When a neutral Cd-on-Zn antisite (site 2 of 2) in MgCdZn6O8 [P3m1] (32-atom cell) is calculated with r²SCAN+D3(BJ), the computed largest energy gap near the Fermi level is 1.157 eV and the computed electronic gap between occupied and empty levels is 1.157 eV.

When carbon substituting for nitrogen (next to 1 Mg, 2 Sc and 1 Sn) in SnScMgN3 [Cc, no. 9] (1 of 24 replaced) is calculated with HSE06, the computed largest energy gap near the Fermi level is 1.635 eV, the computed electronic gap between occupied and empty levels is 1.635 eV, the total spin moment per cell is 1 μ_B and the maximum site-projected spin moment is 0.521 μ_B.

When a neutral arsenic antisite on the aluminum site (site 2 of 3) in Al3Ga2In3As8 [Cm, no. 8] (supercell of 48 atoms) is calculated with LDA, the computed largest energy gap near the Fermi level is 0.324 eV and the computed electronic gap between occupied and empty levels is 0.324 eV.

When AuKRbP [Ama2, no. 40] is calculated with MGGAC, the computed largest energy gap near the Fermi level is 1.395 eV and the computed electronic gap between occupied and empty levels is 1.395 eV.

When ordered Li2S0.5Se0.5 [P4/mmm, no. 123] is calculated with HSE06, the computed largest energy gap near the Fermi level is 3.852 eV and the computed electronic gap between occupied and empty levels is 3.852 eV.

We ran PBEsol0 on ULi6O6 [R-3m, no. 166] and found that its computed largest energy gap near the Fermi level is 4.982 eV and its computed electronic gap between occupied and empty levels is 4.982 eV.

When Al3B3P4As2 [Cm] is calculated with LDA, the computed largest energy gap near the Fermi level is 0.432 eV and the computed electronic gap between occupied and empty levels is 0.432 eV.

When a neutral Zr vacancy (site 2 of 2) in Pb3Zr2TiO9 [P3m1] (30-atom cell) is calculated with SCAN0 (remark: doubtful: the moment doesn't fit the electron count, so bands are partly filled on this k-mesh), the computed largest energy gap near the Fermi level is 0.956 eV, the computed electronic gap between occupied and empty levels is 0.000 eV, the total spin moment per cell is 3.5 μ_B and the maximum site-projected spin moment is 0.933 μ_B.

When Ga substituting for C in NaHCN2 [Pbcm] (1 in 8) is calculated with r²SCAN+SOC (remark: doubtful), the computed largest energy gap near the Fermi level is 2.355 eV.

When phosphorus substituting for sulfur (site 2 of 2) in Bi3ScS6 [R-3, no. 148] (1 of 24 replaced) is calculated with HSE06, the computed largest energy gap near the Fermi level is 1.204 eV, the computed electronic gap between occupied and empty levels is 1.036 eV, the total spin moment per cell is 1 μ_B and the maximum site-projected spin moment is 0.463 μ_B.

When Sn substituting for Bi in LiGeBiTe3 [P3m1] (1 in 4) is calculated with HSE06, the computed largest energy gap near the Fermi level is 1.144 eV and the computed electronic gap between occupied and empty levels is 0.000 eV.

We ran HSE06+D3(BJ) on a neutral selenium vacancy (site 1 of 5) in Sb2SnSe5 [P1, no. 1] (supercell of 32 atoms) and found that its computed largest energy gap near the Fermi level is 1.459 eV and its computed electronic gap between occupied and empty levels is 1.459 eV.

When ordered AlAs0.4Sb0.6 [R3m, no. 160] is calculated with r²SCAN+D3(BJ)-ATM, the computed largest energy gap near the Fermi level is 1.036 eV and the computed electronic gap between occupied and empty levels is 1.036 eV.

When chlorine substituting for sulfur in TlHg2LiS4 [I-42m, no. 121] (1 of 16 replaced) is calculated with PBEsol, the computed largest energy gap near the Fermi level is 0.354 eV and the computed electronic gap between occupied and empty levels is 0.000 eV.

When a neutral chlorine vacancy in tetragonal antiperovskite Li2HOCl (supercell of 40 atoms) is calculated with r²SCAN+D3(BJ), the computed largest energy gap near the Fermi level is 3.816 eV and the computed electronic gap between occupied and empty levels is 0.860 eV.

When bismuth substituting for antimony in GaPt2Zr2Sb [Fdd2, no. 43] (1 of 4 replaced) is calculated with B3PW91, the computed largest energy gap near the Fermi level is 1.802 eV and the computed electronic gap between occupied and empty levels is 1.802 eV.